| Crystal | Symmetry | Case | Method | Theoretical band gap [eV] |
|---|---|---|---|---|
| cubic ZrIrAuIn | F-43m, cubic | - | PBEsol | 0.00 |
| tetragonal Sc3CdGa2 | P4/mmm, tetragonal | - | PBEsol | 0.00 |
| tetragonal LaPd2GeSi | I4mm, tetragonal | - | HSE06 | 0.00 |
| orthorhombic LiGaSTe | I212121, orthorhombic | - | HSE06 | 3.00 |
| monoclinic AgAl2S3I | Cm, monoclinic | - | HSE06 | 2.89 |
| trigonal CdSnSeO6 | P312, trigonal | - | HSE06 | 2.80 |
| orthorhombic LaSeCl | Pnma, orthorhombic | constrained to the LaTeCl lattice | HSE06 | 2.53 |
| triclinic WCu | P-1, triclinic | - | LDA | 0.00 |